Calculated properties

| compound | system | theory | remark | quadrupole coupling constant C_Q of ¹¹⁵In [MHz] |
|---|---|---|---|---|
| amorphous InGaZnO4 | In atom (bonded to 6 O; 3.44 Å from the defect) at an O vacancy holding one H (charge -1; as H on metal; the missing O was bonded to 2 Ga and 1 Zn; nearest metals Ga at 1.6 Å, Zn at 1.6 Å, Ga at 1.9 Å, Zn at 3.6 Å and Ga at 3.8 Å) | HSE06 on r2SCAN geometries | such values missed their lab check, which had only other elements; a learned potential made the glass; metals trap two of the electrons, and in HSE06 such forms are almost never as stable as charge +1; includes a lasting rearrangement of the glass; the sign means little, as η is near 1 | -236 |